Computed values

Crystal & Theory & Result \\
\hline
Ge–MgS heterointerface on a (110) GaAs substrate & HSE06 with spin–orbit coupling & E$_{v}$(Ge) - E$_{v}$(MgS) 3.316 eV; calculated band gap E$_{g}$ of Ge 0.711 eV; calculated band gap E$_{g}$ of MgS 4.532 eV \\
Zn$_{0.4375}$Cd$_{0.5625}$S$_{0.75}$Te$_{0.25}$–In$_{0.4375}$Ga$_{0.5625}$As$_{0.8125}$Sb$_{0.1875}$ heterointerface on a (110) InP substrate & HSE06 with spin–orbit coupling & E$_{v}$(Zn$_{0.4375}$Cd$_{0.5625}$S$_{0.75}$Te$_{0.25}$) - E$_{v}$(In$_{0.4375}$Ga$_{0.5625}$As$_{0.8125}$Sb$_{0.1875}$) -0.928 eV; calculated band gap E$_{g}$ of Zn$_{0.4375}$Cd$_{0.5625}$S$_{0.75}$Te$_{0.25}$ 1.593 eV; calculated band gap E$_{g}$ of In$_{0.4375}$Ga$_{0.5625}$As$_{0.8125}$Sb$_{0.1875}$ 0.523 eV \\